DFT results

HSE06 on r2SCAN+rVV10 geometries predicts that monoclinic (P21/c) Hf0.5Zr0.5O2 with Ce on 6.25% of the cation sites (clamped to the polar phase's (001) plane at +3% biaxial strain, in its own lowest orientation, one quasi-random Hf15Zr15Ce2O64 cell) (remark: not checked against measurements) has a ΔE relative to the polar Pca2_1 film of -115.0 meV per formula unit. r²SCAN gives Sb-doped GaN (P63mc, 6.25% of N sites substituted, 2.7×10²¹ cm⁻³) (periodic doping, neutral charge state, lattice vectors held at pristine r2SCAN values, 3m symmetry at the dopant) (remark: not checked against measurements) an average first-shell distance around antimony of 2.309 angstrom, a shortest Sb nearest-neighbor distance of 2.300 angstrom, a largest first-shell Sb–neighbor separation of 2.338 angstrom, a Sb off-center displacement of 0.20 angstrom and a mean bond distance between the atom to be replaced and its first neighbours in the perfect host crystal of 1.948 angstrom.